Formula, Symmetry, Theory, Result
Zr5In3Se, "P63/mcm, hexagonal", DFT-r2SCAN, permittivity at 633 nm (ε1) 2.0; permittivity at 633 nm (ε2) 18
MnZrTaO6, P42nm, r2SCAN+U, electron density of states mass 16 m_e; effective density of conduction states at 300 K 1.5e+21 per cm³; distance to the next conduction band of its spin 0.00 eV; hole mass 4.9 m_e; hole density of states mass 10 m_e; effective density of valence states at 300 K 8e+20 per cm³
TiSnO3, "I4/m, tetragonal", r2SCAN+rVV10, nearest neighbours (Ti–O) 1.79 Å; nearest neighbours (Sn–O) 2.11 Å
Cs2RbRhF6, "Fm-3m, cubic", r2SCAN shifted to the HSE06 gap, onset of direct absorption at 10 per μm 8.07 eV; direct absorption at 589 nm 0.00 per μm; efficiency of an ideal solar cell 0.5 μm thick by direct absorption 0.0 %
CaTaF7 (calcium heptafluorotantalate), "P21/m, monoclinic", DFT-r2SCAN, calculated least direct gap 6.28 eV; calculated band gap with spin-orbit coupling 6.16 eV
TaMoC, "C2/m, monoclinic", DFT-r2SCAN, mean Bader basin volume (Ta) 14.2 Å³; mean Bader basin volume (Mo) 15.2 Å³; mean Bader basin volume (C) 10.0 Å³
UFe6Ga6, "Immm, orthorhombic", DFT-r2SCAN, states at the Fermi level 0.62 per eV per atom
CuAlF6, "R-3, rhombohedral", DFT-r2SCAN, energy of formation -2.7 eV/atom